compound  case  method  nearest surface Ir distance from adsorbate C [Å]  nearest surface Ir distance from adsorbate O [Å]  C–H bond distance in the adsorbate [Å]  C–O bond distance in the adsorbate [Å]
HCO adsorbate on Ir(111) with an existing adlayer of 1.9 C5H4Me per nm²  simulation cell of 1.61 nm² in the surface plane  rev-vdW-DF2  1.94  2.21  1.11  1.27